Calculated properties

compound; space group; system; theory; remark; Fermi contact hyperfine coupling a_iso of ¹⁷O [MHz]; ¹⁷O anisotropic hfi parameter (A∥ − a)/2 [MHz]
hafnium zirconate (HfZrO4); Pc, monoclinic; fluorine–silicon defect pair (F(O)–Si(Hf)), polar orthorhombic phase, Hf and Zr in alternate (001) planes, charge 0, spin 1/2, on the O site with 2 Hf and 1 Zr at a mean 2.11 Å, about C1 symmetry, nucleus: O with 1 Hf at 2.09 Å and 2 Zr at 2.09 to 2.17 Å, 2.53 Å from the atom with the most spin; r2SCAN on HSE06 geometries; "this charge is never the stable one; in a test radical the isotropic part was over 25% off the all-electron value"; -35.7; -4.27